Simulation summary

1. Zn$_2$SnO$_4$ (P$_{4122}$), with 3.12% of O replaced by Cl (1.5 × 10^21 cm^-3), periodic neutral doping, mixed 3 Zn / 1 Sn neighbour shell, cell fixed at the r2SCAN lattice of the undoped host, site symmetry 1, no SOC: TASK on r2SCAN geometries (remark: not checked against measurements) doping-induced shift of the lowest sublevel of the split valence band edge -0.152 eV, spectral weight of the lowest sublevel of the split valence band edge 15 %, doping shift ΔE$_v$ of the second-lowest-energy component of the split VB edge -0.067 eV, VBM spectral weight (second split component from the bottom) 39 %, third-lowest valence band edge sublevel shift on doping 0.013 eV, percentage spectral weight of the third-lowest split VBM level 34 %
2. amorphous In2O3, reaction In-O + HBr → In-Br + H-O of one molecule with one In-O bond, at one 2.07 Å bond picked for a low transition state and for a low product, with the attacked In bonded to 5 O, and the leaving O to 3 In at angles of 93° and 115° to the bond: r2SCAN on r2SCAN+rVV10 geometries (remark: the same calculation in r2SCAN+rVV10 missed its lab check on reaction energies; a learned potential made the glass; other bonds change too; the search is unsure in glasses with a metal; the molecule splits at another bond first; the attacked bond doesn't fully break) reaction energy relative to the gas-phase molecule and the pristine glass (negative = exothermic) 0.07 eV
3. reaction SiH$_4$* → SiH$_3$* + H* on Si-terminated PtSi(011) (axes b < a < c) precovered with 10.1 F per nm², periodic surface cell of 1.58 square nanometres: harmonic transition-state theory on r2SCAN+rVV10//rev-vdW-DF2 (remark: the same calculation in rev-vdW-DF2 missed its lab check on clean surfaces' barriers; the surface itself rearranges; the layer rearranges into a lower form than its reference; an adsorbed state may be short-lived; it may split as it lands; the layer has a lower arrangement that the search missed; counts from the reactant's rearranged layer; the top may be too high, as its layer is in a higher form than the reactant's; may include a further rebuilding of the surface; the barrier may be too low, as DFT didn't follow the whole path) base-10 logarithm of the forward reaction rate constant in s⁻¹ at 200 °C 1.5, base-10 logarithm of the forward reaction rate constant in s⁻¹ at 300 °C 3.0, base-10 logarithm of the forward reaction rate constant in s⁻¹ at 400 °C 4.0
4. amorphous Ga-Zn oxide (Ga:Zn = 1:1), O atom (of a hydroxyl; neighbours Ga at 1.88 Å (which has 4 O), Zn at 2.07 Å (5 O), Zn at 2.27 Å (5 O); H at 1.001 Å; 1.0 Å from the defect) at interstitial H (charge +1; as a hydroxyl; nearest metals Ga at 2.2 Å, Zn at 2.4 Å, Zn at 2.5 Å, Zn at 2.6 Å and Ga at 2.7 Å), 1 eV broadening, energy scale calibrated to ZnO's measured peak: LAK with a full core hole on r2SCAN geometries (remark: such values missed their lab check; a learned potential made the glass) E$_{onset}$ (O K-edge, σ = 0.25 Mb) 534.11 eV, normalized first moment of the O K-edge XAS spectrum over 528–548 eV 539.46 eV, position of the only O K-edge absorption peak 537.7 eV
5. surface-chlorinated monoclinic HfO$_2$(-111) (Cl coverage: 9.2 atoms/nm²), ligand transfer Cl* + SiI(CH3)3 → I* + SiCl(CH3)3, which hands I to a top Hf atom (originally bonded to 4 O and 3 Cl), in-plane supercell area: 1.31 nm2: r2SCAN+rVV10 (remark: a far lower form of the product probably exists; includes the strain of a crowded layer) zero-point correction to ΔE$_r$, non-interacting reactants to non-interacting products -0.01 eV
6. amorphous In-Ga-Zn-O (In:Ga:Zn = 2:1:2), O atom (bonded to 1 In and 2 Ga; 3.10 Å from the defect) at an O vacancy (charge 0; the missing O was bonded to 2 Ga and 1 Zn; nearest metals Ga at 1.3 Å, Zn at 1.9 Å, Ga at 2.7 Å, Zn at 2.8 Å and In at 3.4 Å): LAK on r2SCAN geometries (remark: such values missed their lab check; a learned potential made the glass; includes a lasting rearrangement of the glass) ¹⁷O quadrupole coupling C_Q (eQV_zz/h) 5.17 MHz
7. amorphous Ga-Zn oxide (Ga:Zn = 5:1), O atom (bonded to 3 Ga; 3.61 Å from the defect) at an O vacancy with one H 2.0 Å away (charge -1; as H on metal; the missing O was bonded to 3 Ga; the metals nearest to the vacant site are Ga at 1.2 Å, Ga at 1.5 Å, Ga at 2.9 Å, Ga at 3.3 Å and Ga at 3.5 Å): HSE06 on r2SCAN geometries (remark: such values missed their lab check; a learned potential made the glass; metals trap two of the electrons; includes a lasting rearrangement of the glass) ¹⁷O quadrupole coupling C_Q (eQV_zz/h) 5.33 MHz
8. gas-phase ion-pair formation e⁻ + Zr(SiH3)(NMe2)3 → Zr(SiH3)(NMe2)2⁻ + NMe2⁺ (rearranged) + e⁻: B2GP-PLYP-D3(BJ)//ωB97X-D3(BJ) (remark: not checked against measurements) thermodynamic energy threshold E$_{thr}$ at 0 K 9.43 eV